DFT results

Calculations on the etch step *Ga + *OH + HBr(g) → *Ga-Br + H2O(g) (HBr turning OH into H2O) on GaN(10-10), with one OH on each top Ga and one H on each top N (0.99 nm² cell) with r2SCAN+rVV10 yield a length of the new Ga-Br bond in the product of 2.35 Å.